| Crystal | Functional | Remark | Result |
|---|---|---|---|
| the gas-phase ligand exchange WOF4 + Al(CH3)2Cl → WOClF3 + Al(CH3)2F | r2SCAN-D4//ωB97X-D3(BJ) | not checked against measurements | reaction enthalpy at 298 K 3.6 kJ/mol |
| gas-phase protolysis NbCp(CO)4 + CH3OH → Nb(CH3O)(CO)4 + CpH | PBE0-D3(BJ)//ωB97X-D3(BJ) | the same calculation in ωB97M-V missed its lab check on transition metals' reaction enthalpies | reaction enthalpy at 298 K 130.7 kJ/mol |
| the gas-phase protolysis GeHF3 + HF → GeF4 + H2 | ωB97M-V//ωB97X-D3(BJ) | - | reaction enthalpy at 298 K -32.5 kJ/mol; Gibbs energy of reaction at 100 °C and 1 bar -19.6 kJ/mol; Gibbs energy of reaction at 200 °C and 1 bar -16.5 kJ/mol; Gibbs energy of reaction at 300 °C and 1 bar -13.5 kJ/mol; Gibbs energy of reaction at 400 °C and 1 bar -10.7 kJ/mol |
| vapor-phase ligand metathesis of TiHBr3 with AlH3 giving TiH2Br2 and AlH2Br | r2SCAN-D4//ωB97X-D3(BJ) | not checked against measurements | reaction enthalpy at 298 K 44.6 kJ/mol |
| vapor-phase ligand metathesis of MoCl5 with Al(C2H5)3 giving Mo(C2H5)Cl4 and Al(C2H5)2Cl | CCSD(T)//ωB97X-D3(BJ) | not checked against measurements | reaction enthalpy at 298 K -122.8 kJ/mol |
| gas-phase protonolysis Al(CH3CH(CH3)O)(CH3)2 + CH3SH → Al(CH3CH(CH3)O)(CH3S)(CH3) + CH4 | r2SCAN-D4//ωB97X-D3(BJ) | - | reaction enthalpy at 298 K -109.6 kJ/mol |
| GaF2 + SiCl3F abstraction channel of the gas-phase GaF3 + SiCl3 reaction | PBE0-D3(BJ)//ωB97X-D3(BJ) | - | reaction enthalpy at 298 K -125.7 kJ/mol |
| gas-phase formation of Re(NH2NH)F5 and HF from ReF6 and N2H4 by protonolysis | PW6B95-D3(BJ)//ωB97X-D3(BJ) | the same calculation in ωB97M-V missed its lab check on transition metals' reaction enthalpies; spin-contaminated; strong spin-orbit coupling is left out | reaction enthalpy at 298 K -95.6 kJ/mol |